{"formula": "francium potassium scandium chloride Fr2KScCl6", "sg": "Fm-3m", "case": "using the Fr2KAlCl6 cell parameters", "xc": "HSE06+BSE", "binding energy of the lowest direct exciton [eV]": 1.852, "energy of the lowest bright exciton [eV]": 4.340, "onset of strong absorption (10 per μm) [eV]": 4.237, "reflectance at 589 nm [%]": 8.607, "refractive index at 589 nm": 1.830}
{"formula": "ordered W0.5Mo0.5O3", "sg": "R3m", "case": "biaxially strained by -0.5% in the (0001) plane", "xc": "HSE06+BSE", "binding energy of the lowest direct exciton [eV]": 0.578, "refractive index at 589 nm with excitons": 2.423}
{"formula": "Al2SeSCl2", "sg": "Pm", "case": "under uniaxial strain of +1.2% in the [010] direction", "xc": "G0W0+BSE", "binding energy of the lowest direct exciton [eV]": 0.552, "reflectance at 589 nm [%]": 10.99, "refractive index at 589 nm": 1.992}
{"formula": "BaSrAl2F10", "sg": "C2", "case": "on the lattice of BaSrGa2F10", "xc": "HSE06+BSE", "binding energy of the lowest direct exciton [eV]": 1.870, "refractive index at 589 nm with excitons": 1.448}
{"formula": "C3H12GaN", "sg": "R3m", "case": "at 4 GPa", "xc": "HSE06+BSE", "binding energy of the lowest direct exciton [eV]": 1.486, "energy of the lowest bright exciton [eV]": 5.487, "refractive index at 589 nm with excitons": 1.805}
{"formula": "zinc tin chloride ZnSnCl6", "sg": "R-3", "xc": "HSE06+BSE", "binding energy of the lowest direct exciton [eV]": 0.520, "energy of the lowest bright exciton [eV]": 2.642, "refractive index at 589 nm with excitons": 2.246}
{"formula": "Cl", "sg": "Cmce", "xc": "G0W0+BSE", "binding energy of the lowest direct exciton [eV]": 2.283, "energy of the lowest bright exciton [eV]": 5.399, "refractive index at 589 nm with excitons": 1.837}
{"formula": "ordered BaMg2Si1.5Ge0.5O7", "sg": "Pm", "xc": "HSE06+BSE", "binding energy of the lowest direct exciton [eV]": 1.384, "energy of the lowest bright exciton [eV]": 4.880, "refractive index at 589 nm with excitons": 1.696}